With ωB97X-D3(BJ), we obtain for gaseous HfI4⁺ (doublet, cation of: hafnium tetraiodide) a shortest Hf–I bond length (central atom to ligand) of 2.596 angstrom, a longest Hf(center)–I(ligand) distance of 2.700 angstrom, an I-Hf-I bond angle (min.) of 74 degrees and a maximum I-Hf-I angle of 116 degrees.